Simulation summary

crystal	space group	theory	remark	highest zone-center phonon [cm-1]
CaSnTeO6	P312	MACE-MPA-0+D3(BJ) (machine-learned potential)	without LO-TO splitting	654
hexagonal Ti2PtAl3	P6_3/mmc	DFT (PBEsol)	without LO-TO splitting	538
tetragonal MnCoGa	I4mm	DFT (PBEsol)	without LO-TO splitting	275
trigonal Be2HgZnTe4	P3m1	PET-MAD-S 1.6 (machine-learned potential)	without LO-TO splitting	473
TiIrAu	C2/m	DFT (PBEsol)	without LO-TO splitting	296
Ca4In3	R-3	DFT (PBEsol)	without LO-TO splitting	230
rhombohedral Li2CaAg2As2	R-3m	PET-OMAD-S (machine-learned potential)	without LO-TO splitting	366
CaAgGe2	P21/m	DFT (PBEsol)	without LO-TO splitting	243
orthorhombic Ti5Ru6As	Immm	MACE-MPA-0 (machine-learned potential)	without LO-TO splitting	306
rhombohedral Ta3C2	R-3c	DFT (PBEsol)	without LO-TO splitting	709
tetragonal AgCu4Al2	I4/mmm	DFT (PBEsol)	without LO-TO splitting	299
tetragonal Cs2PbCl2Br2	I4/mmm	DFT (PBEsol)	without LO-TO splitting	155